Calculated properties

According to PET-OMAD-S (machine-learned potential), ordered Hf0.8Zr0.2N (#166) has a Voigt–Reuss–Hill shear modulus of 152.6 GPa, a Hill Young's modulus EH of 382.5 GPa, a VRH Poisson's ratio of 0.254, an isotropic aggregate VP of 6.036 km/s, a polycrystalline shear wave velocity of 3.467 km/s and a θD from elastic constants of 508.6 K.
At the MACE-MPA-0+D3(BJ) (machine-learned potential) level, La3N5Sc2 (#12) shows a Voigt–Reuss–Hill shear modulus of 78.33 GPa and a Hill Young's modulus EH of 195.9 GPa.
At the PET-MAD-S 1.6 (machine-learned potential) level, Pt3PdGeSi3 (Pm) shows a Voigt–Reuss–Hill shear modulus of 60.27 GPa, a Hill Young's modulus EH of 160.3 GPa, a VRH Poisson's ratio of 0.330, an isotropic aggregate VP of 4.552 km/s, a polycrystalline shear wave velocity of 2.294 km/s and a θD from elastic constants of 308.0 K.
According to PET-OMat-S (machine-learned potential), Cu3MgO4 (#156) has a Voigt–Reuss–Hill shear modulus of 27.41 GPa, a Hill Young's modulus EH of 76.85 GPa, a second-order elastic constant C11 of 170.3 GPa, a second-order elastic constant C12 of 116.0 GPa, a second-order elastic constant C13 of 102.5 GPa and a second-order elastic constant C33 of 193.8 GPa.